Simulation summary

Calculations on In3AgBa2 [Cm] with DFT (r2SCAN) (remark: the magnetic order is undecided) yield a net moment of 0.06 μB per atom.
With r2SCANh, we obtain for InSiO3 [C2/c] a net moment of 0.00 μB per atom.
Calculations on Ga2Hf6Lu4N5 [C2/m] with DFT (PBEsol) yield a net moment of 0.00 μB per atom.
With DFT (r2SCAN), we obtain for Hg2Ti4C2N [P-3m1] a net moment of 0.00 μB per atom.